First-principles data

| compound | symmetry | system | theory | remark | log₁₀(N_vac/N_host) for a trapped S fraction of 0.5 at T = 100 °C | log₁₀(N_vac/N_host) for a trapped S fraction of 0.5 at T = 400 °C | log₁₀(N_vac/N_host) for a trapped S fraction of 0.5 at T = 800 °C |
|---|---|---|---|---|---|---|---|
| RhAl | Pm-3m | S trapped at a vacancy of Al | PBEsol on rescaled r²SCAN geometries | not checked against measurements; the small cell strains the interstitial, raising its energy | -51.8 | -29.1 | -18.5 |